HSE06 (partly with r2SCAN force constants) + T-matrix gives an As interstitial in 4H-carborundum (4H, q = +5) (remark: not checked against measurements; the defect's scattering is probably a little low; a charged defect's resonance can depend on the cell's size; from a small supercell, whose images affect the defect strongly) a lowest resonant phonon-scattering frequency, sharp or broad, from the scattering phase shifts of 6.8 THz.
r2SCAN + T-matrix predicts that a Zr-on-Al substitution in wurtzite aluminium nitride (charge state -1, 2 unpaired electrons) (remark: not checked against measurements; the defect's scattering is probably a little low; a charged defect's resonance can depend on the cell's size; leaves out scattering by the defect's spin or reorientation) has a lowest resonant phonon-scattering frequency, sharp or broad, from the scattering phase shifts of 4.3 THz.